TaWSSe3 in P3m1, neutral Se on the W site, calculated in a cell of 24 atoms | r²SCAN+D3(BJ) | mean outward shift of the defect site's first shell of neighbours 0.109 Å | largest shift of a host atom 0.178 Å
InGaSSe in P-6m2, neutral Ga vacancy, 32-atom cell | PBE+D3(BJ) | mean outward shift of the defect site's first shell of neighbours 0.038 Å | largest shift of a host atom 0.586 Å
In4P3As in R3m, neutral In vacancy (site 3 of 4), under +1% of biaxial strain in the (0001) plane ({111} on the underlying cubic axes), 32-atom cell | GGA-PBEsol | mean outward shift of the defect site's first shell of neighbours -0.229 Å | largest shift of a host atom 0.516 Å
2H-WSSe, neutral Se vacancy defect, calculated in a cell of 24 atoms | r²SCAN+rVV10 | mean outward shift of the defect site's first shell of neighbours -0.064 Å | largest shift of a host atom 0.077 Å
L10 NiZn in P4/mmm, neutral Zn vacancy, under +3% of biaxial strain in the (001) plane, 32-atom cell | GGA-PBE | mean outward shift of the defect site's first shell of neighbours -0.033 Å | largest shift of a host atom 0.039 Å
Na2FeCoF6 in C2/m, neutral F vacancy defect (next to 1 Co, 1 Fe and 2 Na), calculated in a cell of 30 atoms | DFT-LDA (remark: doubtful: the result may have an error that comes from the set-up or the analysis) | mean outward shift of the defect site's first shell of neighbours -0.032 Å
LiC in Immm, neutral Li vacancy defect, calculated in a cell of 32 atoms | GGA-PBE | mean outward shift of the defect site's first shell of neighbours 0.066 Å | largest shift of a host atom 0.243 Å
CdZn7S8 in P3m1, neutral S vacancy (site 8 of 8), 48-atom cell | r²SCAN | mean outward shift of the defect site's first shell of neighbours -0.184 Å | largest shift of a host atom 0.801 Å
Si2CGe in R3m, neutral C-on-Si antisite (3-fold site), 28-atom cell | r²SCAN | mean outward shift of the defect site's first shell of neighbours -0.178 Å | largest shift of a host atom 0.717 Å
Ti4GaC2Bi in P-6m2, neutral Bi vacancy, 32-atom cell | GGA-PBE | mean outward shift of the defect site's first shell of neighbours 0.015 Å | largest shift of a host atom 0.790 Å
ilmenite-type NaNbO3, neutral Nb vacancy defect, calculated in a cell of 40 atoms | GGA-PBEsol | mean outward shift of the defect site's first shell of neighbours 0.376 Å | largest shift of a host atom 0.585 Å
TiNb2AlC2 in P3m1, neutral Al vacancy defect (next to 6 Al, 3 Nb and 3 Ti), calculated in a cell of 48 atoms | GGA-PBEsol | mean outward shift of the defect site's first shell of neighbours -0.013 Å | largest shift of a host atom 0.084 Å
GaAl3O6 in R-3, neutral Al vacancy (site 2 of 2), 40-atom cell | GGA-PBE | mean outward shift of the defect site's first shell of neighbours 0.152 Å | largest shift of a host atom 0.216 Å
NbW2MoSe8 in Pmm2, neutral Mo on the Se site (next to 1 Nb and 2 W), calculated in a cell of 24 atoms | rev-vdW-DF2 | mean outward shift of the defect site's first shell of neighbours -0.017 Å | largest shift of a host atom 0.249 Å
MoSSe in P-6m2, neutral Mo vacancy defect (next to 6 Se), calculated in a cell of 24 atoms | PBE+D3(BJ) | mean outward shift of the defect site's first shell of neighbours -0.090 Å | largest shift of a host atom 0.092 Å
Ge3Si3N8 in Pm, neutral N vacancy (site 7 of 8), 28-atom cell | GGA-PBEsol | mean outward shift of the defect site's first shell of neighbours -0.138 Å | largest shift of a host atom 0.192 Å